Computed values

| Compound | Space group | System | Method | Remark | Result |
|---|---|---|---|---|---|
| amorphous form of InGaZnO4 | - | O atom (of a hydroxyl; neighbours Zn at 1.97 Å (which has 4 O), Zn at 2.05 Å (5 O); H at 0.965 Å; 0.96 Å from the defect) at interstitial H (charge -1; as a hydroxyl; nearest metals Zn at 2.3 Å, Zn at 2.5 Å, Ga at 2.6 Å, Zn at 2.6 Å and Ga at 2.7 Å) | r2SCAN | not checked against measurements; a learned potential made the glass; metals trap two of the electrons, and in HSE06 such forms are almost never as stable as charge +1; without the cell's charged background, about 0.2 eV higher per unit of positive charge; with the core hole its sign may differ | initial-state O 1s binding-energy shift (relative to its element's mean in the defect-free film) -0.27 eV; initial-state O 1s binding-energy shift (relative to the same atom without the defect) 0.46 eV |
| amorphous SiO2 with 4.1 OH per nm² | - | SiH2I2 adsorbed, 1.45 nm² cell, gas at 10 Pa | transition-state theory on rev-vdW-DF2//r2SCAN+rVV10 | not checked against measurements; one patch of a glass that a learned potential made; the slab has a lower form | log10 of the equilibrium fractional coverage by the intact molecule, ignoring reactions (250 °C) -7.1 |
| HfO2(-111) (monoclinic, hydroxylated, 2.3 terminal OH nm⁻² + 2.3 bridging OH nm⁻²) | - | C atom (bonded to 3 C and Ru; one of 3 alike) of intact adsorbed (2,4-dimethylpentadienyl)(ethylcyclopentadienyl)ruthenium, coverage 0.76 per nm² | r2SCAN ΔSCF on r2SCAN+rVV10 geometries | not checked against measurements | core-level C 1s binding-energy shift (relative to C bonded to 3 C and Ru in gaseous Ru(EtCp)(dmpd), 1.43, 1.43, 1.50 and 2.15 Å from its heavy neighbours) -0.01 eV; initial-state part of the C 1s shift (relative to C bonded to 3 C and Ru in gaseous Ru(EtCp)(dmpd), 1.43, 1.43, 1.50 and 2.15 Å from its heavy neighbours) 0.80 eV; final-state (screening) part of the C 1s shift (relative to C bonded to 3 C and Ru in gaseous Ru(EtCp)(dmpd), 1.43, 1.43, 1.50 and 2.15 Å from its heavy neighbours) -0.81 eV |
| reaction Ru(acac)2(CO)2* → Ru(CH3C(O)CHC(CH2)O)(acac)(CO)2* + H* on Ru(0001) precovered with 12.6 Si per nm² | - | 1.59 nm² cell, acac: acetylacetonate | r2SCAN+rVV10//rev-vdW-DF2 | the same calculation in rev-vdW-DF2 missed its lab check on clean surfaces' barriers; the layer has a lower arrangement that the search missed; the barrier may be far too high, as the path may not begin at the reactant's lowest pose; the surface itself rearranges; the layer rearranges into a lower form than its reference; the search may have missed a lower arrangement of the layer; only an estimate, as no saddle converged | energy of the transition state relative to the gas-phase reactant -0.53 eV |
| bare GaN (10-10) substrate | - | C atom (in CH3; bonded to 3 H, and to Ga of the surface) of reacted SiMe3Cl (split into C2H6ClSi (on Ga and N) and CH3 (on Ga)), coverage 1.01 per nm² | r2SCAN on r2SCAN+rVV10 geometries | other products may be lower | Bader charge of C (ground state) -0.39 e; Bader charge of C (with the core hole, counting its charge) -1.23 e; adsorbate's gain of Bader electrons with the core hole (which overstates the charge transfer) 0.38 |
| trigonal Nb2N (diniobium nitride) | P-31m | Si dissolved, rich limits set by the pure elements or spontaneous vacancies, ignoring other compounds | RPBE on r2SCAN geometries | not checked against measurements; a lower, disordered structure isn't counted; this route is in doubt | equilibrium activation energy of diffusion as an interstitial, from its most stable site (Nb-rich) 3.89 eV; equilibrium activation energy of diffusion as an interstitial, from its most stable site (N-rich) 4.07 eV |
| the reaction CoCp2* + H* → Co(Cp)* + CpH* on Co/Si-terminated CoSi(100) | - | - | harmonic transition-state theory on r2SCAN+rVV10//rev-vdW-DF2 | the same calculation in rev-vdW-DF2 missed its lab check on barriers; the energy of spin polarization is rev-vdW-DF2's; may be too high, as its change with spin is borrowed; the path may rise further; only an estimate, as no saddle converged; the slab's lower magnetic state isn't used | log10 of the forward rate constant in s⁻¹ (200 °C, per site at unit coverages) -5.6; log10 of the forward rate constant in s⁻¹ (300 °C, per site at unit coverages) -2.3; log10 of the forward rate constant in s⁻¹ (400 °C, per site at unit coverages) 0.0; log10 of the backward rate constant in s⁻¹ (300 °C, per site at unit coverages) -18.9 |
| Si(100)-(2×1):H with H–Si–Si–H dimers | - | O atom (in C11H21O2; bonded to H and C; donating an H bond to O) of reacted 2,2,6,6-tetramethyl-3,5-heptanedione (enol) (turned into C11H21O2 (with H from the slab, on Si)), coverage 0.42 per nm² | r2SCAN ΔSCF on r2SCAN+rVV10 geometries | not checked against measurements; other products may be lower | core-level O 1s binding-energy shift (relative to O bonded to H and C in gaseous Hthd) -1.05 eV; initial-state part of the O 1s shift (relative to O bonded to H and C in gaseous Hthd) -0.09 eV; final-state (screening) part of the O 1s shift (relative to O bonded to H and C in gaseous Hthd) -0.96 eV |
| Ge–Si bond cleavage in GeH2(SiH3)-SiH3 (a cluster model of SiGe) by H3PO4 in aqueous solution | - | 3 further explicit waters, etchant at 1 mol/L, direct path with no adduct | ωB97M-V/SMD//B3LYP-D4 | this method missed its lab check; the change with temperature is unreliable; ωB97M-V's barriers for Ge and SiGe are far above those from measured etch rates | Gibbs energy barrier at 80 °C (largest rise from the reactants or any minimum reached first) 196.8 kJ/mol; log10 of the Eyring rate per bond in s⁻¹ (80 °C, 1 mol/L of etchant) -16.2; Gibbs energy barrier at 160 °C (largest rise from the reactants or any minimum reached first) 212.5 kJ/mol; log10 of the Eyring rate per bond in s⁻¹ (160 °C, 1 mol/L of etchant) -12.7 |
| Cu(111) (clean surface) | - | reaction [C6H4S]H* + RuO4 → [C6H4S]ORuO2(OH)* at a full inhibitor layer of benzenethiol (bound by PhSH → C6H5S* + ½ H2; 5.4 per nm²), 1.48 nm² cell | optB88-vdW//r2SCAN+rVV10 | not checked against measurements | transition-state energy (relative to the separated reactants) 0.00 eV; reaction energy (from the separated reactants to the adsorbed products) -1.50 eV |
| COH* dissociation into OH* and C* on the Si-terminated CoSi2(111) surface | - | - | optB88-vdW//rev-vdW-DF2 | the same calculation in rev-vdW-DF2 missed its lab check | activation barrier from the adsorbed reactant 0.88 eV |
| Pca2₁ ZrO2 with 6.25% Sc on cation sites, compensated by vacancies on 1.56% of O sites | - | (111) film at 0% biaxial strain, one quasi-random Zr30Sc2O63 cell, uniform polarization reversal with the polar and spacer layers swapping roles | LDA | the same calculation in r2SCAN+rVV10 missed its lab check; real films switch at far lower fields | intrinsic coercive field from the path's steepest slope (forward) 8.4 MV/cm; intrinsic coercive field from the path's steepest slope (backward) 6.9 MV/cm |
| (Ca, Si)-codoped w-AlN with Ca on 12.5% and Si on 12.5% of cation sites | - | stress-free, one quasi-random Al36Ca6Si6N48 cell, uniform polarization reversal through the layered hexagonal structure | LDA | not checked against measurements | switching barrier 222.9 meV per formula unit; energy of the reversed state relative to the start, with the dopants left in place -7.0 meV per formula unit; spontaneous polarization (half the charge switched along c) 130.7 μC/cm² |
| InP (indium phosphide) | - | Sr_In center | HSE06 | a charge may not be stable; not checked against measurements | transition level above valence band (+1/0) 0.21 eV; transition level below conduction band (+1/0) 1.21 eV; transition level above valence band (0/-1) 0.22 eV; transition level below conduction band (0/-1) 1.19 eV |
| the gas-phase dissociative electron attachment e⁻ + ZnMe(iBu) → ZnMe + iBu⁻ | - | - | PBE0-D3(BJ)//ωB97X-D3(BJ) | not checked against measurements | thermochemical threshold energy at 0 K 2.92 eV |
| B-Ta2O5 | C2/c | interstitial H | DD-RSH-CAM | a lower state may be missing; a charge may not be stable; not checked against measurements | transition level above valence band (+1/0) 5.02 eV; transition level below conduction band (+1/0) 0.63 eV; transition level above valence band (0/-1) 5.25 eV; transition level below conduction band (0/-1) 0.40 eV |